Simulation summary

Compound; Space group; Case; Method; Remark; Result
rhombohedral BaO3Ti; -; point defect Mo(Ba); DD-RSH-CAM; -; "zero-phonon energy for electron capture at a centre of charge +4 2.86 eV; relaxation energy E_rel (electron capture, initial charge +4) 1.14 eV; average vibrational quantum for electron capture by a centre of charge +4 84 meV; lower bound to the Huang-Rhys S factor for electron capture at a centre in charge state +4 13.6; classical barrier height Eb for radiationless electron capture at defect charge +4 0.65 eV; PL peak position for radiative electron capture by the +4 charge state 1.73 eV"
fluorite CaF2; -; point defect Co(i); hybrid DFT (HSE06); "a lower state may be missing; this method missed its lab check on levels"; "no-phonon line energy for hole trapping by the defect in charge state +1 5.38 eV; relaxation energy for hole capture in charge state +1 1.80 eV; avg. phonon energy (h⁺ capture at q = +1) 49 meV; lower-bound Huang-Rhys factor for capture of a hole by the defect with charge +1 36.5; classical activation barrier to radiationless hole capture at a centre of charge +1 1.77 eV; free-to-bound emission peak (radiative hole capture, initial q = +1) 3.57 eV"
Dy2O3; No. 206; point defect Cr(Dy), at the 8a Wyckoff position with 6 O nearest neighbours, average distance 2.28 Å; r2SCAN with HSE06 band edges; this method missed its lab check on levels; "zero-phonon energy for electron capture at a centre of charge +1 3.65 eV; relaxation energy E_rel (electron capture, initial charge +1) 0.96 eV; average vibrational quantum for electron capture by a centre of charge +1 66 meV; lower bound to the Huang-Rhys S factor for electron capture at a centre in charge state +1 14.5; classical barrier height Eb for radiationless electron capture at defect charge +1 1.88 eV; free-to-bound emission linewidth at room temperature (electron capture in charge state +1) 0.64 eV"
GaAl3P4; P-43m; Re on Ga's site, an ordered alloy; hybrid DFT (HSE06); -; "zero-phonon energy for electron capture at a centre of charge +1 1.44 eV; relaxation energy E_rel (electron capture, initial charge +1) 0.11 eV; PL peak position for radiative electron capture by the +1 charge state 1.33 eV; free-to-bound emission linewidth at room temperature (electron capture in charge state +1) 0.18 eV"
rhombohedral Bi2Se3; R-3m; interstitial Ta; hybrid DFT (HSE06); "a lower state may be missing; an unsure finite-size correction; this method missed its lab check on levels"; "no-phonon line energy for hole trapping by the defect in charge state +4 0.48 eV; relaxation energy for hole capture in charge state +4 0.23 eV"
ferroelectric LiNbO3; No. 161; point defect Fe(i); r2SCAN with HSE06 band edges; "a lower state may be missing; the guest may have taken a host atom's site"; "no-phonon line energy for hole trapping by the defect in charge state +2 3.29 eV; relaxation energy for hole capture in charge state +2 0.82 eV; avg. phonon energy (h⁺ capture at q = +2) 73 meV; lower-bound Huang-Rhys factor for capture of a hole by the defect with charge +2 11.3; classical activation barrier to radiationless hole capture at a centre of charge +2 1.86 eV; 300 K emission peak width (FWHM) for capture of a VBM hole by the +2 charge state 0.61 eV"
luzonite AlAs4Ga3; -; point defect K(Ga), alloy with an ordered atomic arrangement; hybrid DFT (HSE06); a charge may not be stable; "zero-phonon energy for electron capture at a centre of charge -1 0.90 eV; relaxation energy E_rel (electron capture, initial charge -1) 0.35 eV; average vibrational quantum for electron capture by a centre of charge -1 15 meV; lower bound to the Huang-Rhys S factor for electron capture at a centre in charge state -1 23.9; classical barrier height Eb for radiationless electron capture at defect charge -1 0.21 eV; PL peak position for radiative electron capture by the -1 charge state 0.55 eV"
Al3InP4; No. 215; point defect Ru(Al), alloy with an ordered atomic arrangement; DD-RSH-CAM; -; "zero-phonon energy for electron capture at a centre of charge +1 1.59 eV; relaxation energy E_rel (electron capture, initial charge +1) 0.23 eV; average vibrational quantum for electron capture by a centre of charge +1 36 meV; lower bound to the Huang-Rhys S factor for electron capture at a centre in charge state +1 6.3; classical barrier height Eb for radiationless electron capture at defect charge +1 2.03 eV; PL peak position for radiative electron capture by the +1 charge state 1.37 eV"